DFT results

According to HSE06 hybrid DFT, the V_O–Mg_Si center in low quartz (silicon dioxide) (spin-polarized, total moment 0 μB at charge state 0 and 1 μB at charge state -1, not the lowest-energy structure but a metastable one at charge state -1) (remark: one vibration describes it poorly; such values missed their lab check) has a Huang-Rhys parameter for charge state 0, from the relaxed geometry of charge state -1 of 85, an effective vibrational quantum ħΩ at charge 0 along the generalized coordinate Q between charge states 0 and -1 of 32 meV, an effective vibrational quantum ħΩ at charge -1 along the generalized coordinate Q between charge states 0 and -1 of 18 meV and a PL FWHM (0 K, hole capture, initial charge -1) of 0.53 eV.